Simulation summary

hexagonal AlHfPt in P6̄2c, Au-for-Pt substitution (AuPt) (9-fold site), 1/12 substitution by rVV10 (remark: doubtful: it includes the strain energy of another functional's geometry) → substitution energy 1.44 eV
rhombohedral ordered HfAs₀.₅P₀.₅ in R3m, (112̄0) facet, thickness t = 10.9 Å by hybrid DFT (HSE06) (remark: doubtful: it includes the strain energy of another functional's geometry) → surface energy σ 1.91 J/m2
rhombohedral Al₅AsP₃Sb in R3m, (112̄0) facet, thickness t = 6.0 Å by DFT (PBEsol) → theoretical band gap 0.00 eV
Ca2AgGa6Sn in P-4m2, neutral Ag-on-Ca antisite, 30-atom cell, from the pure elements by DFT (r2SCAN) → energy of formation 2.88 eV